DFT results

Fe2PtPd (P4/mmm) was studied in PBEsol+DMFT, where its calculated band gap equals 0.0 eV.